Computed values

r²SCAN gives B at the Σ11 STGB (boundary plane (113), tilt axis [1-10]) in fcc Rh (solute coverage 1.19 atoms/nm²) (remark: this method missed its lab check) a ΔE_seg of the lowest-energy segregation site vs. the most stable bulk Rh site (negative = favourable) of -0.84 eV.